First-principles data

We ran r2SCAN+rVV10 on the etch step (*O)3SiH + HF(g) + NH3(g) → (*O)2SiHF + *OH + NH3(g) (HF breaking the Si-O back bond, with NH3 as the proton's relay) on α-cristobalite SiO2(101) with 4.9 Si-H per nm² (1.63 nm² surface cell) (remark: the saddle covers only a later part of the step; charges from the smooth valence density) and found that its Bader effective charge of the reacting Si atom at the reaction's saddle point is 3.15 e, its Bader effective charge of the reacting O atom at the reaction's saddle point is -1.53 e, its Bader effective charge of the reacting F atom at the reaction's saddle point is -0.86 e and its Bader effective charge of the reacting N atom at the reaction's saddle point is -1.27 e.